Simulation summary

r²SCAN+rVV10//rev-vdW-DF2 gives the reaction Cu(Me-amd)* → Cu* + Me-amd* on Al-terminated θ-CuAl2(001) precovered with 2.7 CH3CH(CH2)CH3 per nm² (1.46 nm² cell, Me-amd: N,N'-dimethylacetamidinate) (remark: the same calculation in rev-vdW-DF2 missed its lab check on clean surfaces' barriers; the saddle has no imaginary mode on a rigid slab; the surface itself rearranges; the search may have missed a lower arrangement of the layer) an energy of the transition state relative to the gas-phase reactant of -4.92 eV.
DD-PBE0 on HSE06 geometries predicts that the complex formed by a substitutional F impurity at the O site and a substitutional N impurity at the O site in zircon (ZrSiO4) (charge +1, spin 1/2, about Cs symmetry, nucleus: Si with 3 O at 1.62 to 1.63 Å and 1 N at 1.74 Å, 1.74 Å from the atom with the most spin) (remark: the isotropic part lacks core polarization) has an isotropic ²⁹Si hyperfine coupling a of 33.7 MHz and an axial ²⁹Si hyperfine coupling b (A∥ = a + 2b) of 1.01 MHz.
LAK on r²SCAN geometries predicts that the nearest metal to an H on metal at an O vacancy holding two H (charge 0) in indium zinc oxide (amorphous, 1 In per 5 Zn) (remark: such values missed their lab check; a learned potential made the glass) has a size of the quadrupole coupling C_Q of ⁶⁷Zn (mean over 10 sites where that is Zn) of 21.3 MHz, a size of the quadrupole coupling C_Q of ⁶⁷Zn (lowest of 10 sites where that is Zn) of 9.4 MHz, a size of the quadrupole coupling C_Q of ⁶⁷Zn (highest of 10 sites where that is Zn) of 55.5 MHz and a scatter (1σ) of the size of the quadrupole coupling C_Q of ⁶⁷Zn (over 10 sites where that is Zn) of 14.5 MHz.
DD-r²SCAN gives the complex formed by a substitutional C impurity at the Si site and a vacant Ge site in zinc-blende Si0.5Ge0.5 [F-43m] (an ordered alloy, net spin 0 μB at charge 0 and 1 μB at charge -1) (remark: the same atoms are lower as another defect; the spin is unsure; may be a broken-symmetry spin state; such values missed their lab check) a vertical emission energy if radiative (electron capture at charge 0) of 0.36 eV, a vertical photoionization energy (electron release from charge -1) of 0.87 eV, a vertical emission energy if radiative (hole capture at charge -1) of 0.23 eV and a vertical photoionization energy (hole release from charge 0) of 0.74 eV.
r²SCAN with half a core hole gives an O atom (neighbours Ga at 1.97 Å (which has 6 O), In at 2.10 Å (5 O), In at 2.19 Å (6 O), In at 2.29 Å (6 O)) in indium gallium oxide (amorphous, 3 In per 1 Ga) (defect-free, quenched sample 7, 1 eV broadening, energy scale calibrated to ZnO's measured peak) (remark: not checked against measurements; a learned potential made the glass) a peak cross-section of the O K-edge absorption (1st of 3 peaks) of 1.15 Mb, a peak cross-section of the O K-edge absorption (2nd of 3 peaks) of 1.28 Mb and a peak cross-section of the O K-edge absorption (3rd of 3 peaks) of 0.37 Mb.
r²SCAN+rVV10 gives an O atom (in CoHO2; bonded to H and O) of the adsorbed product of the step O-Co(C5H5)* + H2O2 → O-Co(OOH)* + CpH (earlier: CoCp2 binds at O-H and loses Cp as CpH) on (101) surface of α-cristobalite SiO2 with a single-silanol density of 4.9 nm⁻² (coverage 0.61 per nm²) (remark: the product may have lower forms) a bond length O-H of 0.97 Å, a bond length O-O of 1.47 Å and a height above the adsorbate-free surface's top heavy atom of 0.7 Å.
r²SCAN+rVV10 gives the reaction SbH3(g) → SbH2* + H* (dissociative adsorption) at the two atoms of one dimer (bare Ge and bare Ge) on Ge(001)-(2×1) with all other surface sites capped by Cl (2.56 nm² cell) a Sb-Ge distance at the transition state (a bond that the reaction forms) of 2.64 Å, a H-Ge distance at the transition state (a bond that the reaction forms) of 2.06 Å, a Sb-H distance at the transition state (a bond that the reaction breaks) of 1.86 Å and a lower bound on the transition state's imaginary frequency of 760 cm-1.
PBEsol on HSE06 geometries gives a substitutional Ni impurity at the Ti site in rutile TiO2 [P42/mnm] (charge +1, spin 1/2, about C1 symmetry, nucleus: O with 1 Ni at 1.88 Å and 2 Ti at 1.90 to 2.07 Å, 2.62 Å from the atom with the most spin) (remark: this charge is never the stable one; the ground state is unsure) an isotropic ¹⁷O hyperfine coupling a of -0.85 MHz, an axial ¹⁷O hyperfine coupling b (A∥ = a + 2b) of -2.83 MHz, a quadrupole coupling eQVzz/h of ¹⁷O of -6.53 MHz and a net spin on the atom (in its Voronoi cell) of 0.013 electrons.